Computed values

RPBE predicts that germanium diffusion in bulk face-centered cubic copper (remark: the same calculation in r2SCAN missed its lab check) has a relative stability of substitutional Ge (energy above the lowest-energy Ge state there) of 0.00 eV and an energy of the Ge–vacancy pair on the Cu lattice sites above the Ge ground-state configuration there of 0.84 eV. DFT-PBEsol gives migration of Ge atoms along the symmetric Σ7 [1̄11] tilt grain boundary on the (321) plane in fcc Au (remark: the same calculation in r2SCAN missed its lab check) a relative stability of substitutional Ge (energy above the lowest-energy Ge state there) of 0.00 eV, an energy of the Ge–vacancy pair on the Au lattice sites above the Ge ground-state configuration there of 0.36 eV and an energy of interstitial or interstitialcy Ge above the most favourable Ge configuration there of 0.50 eV.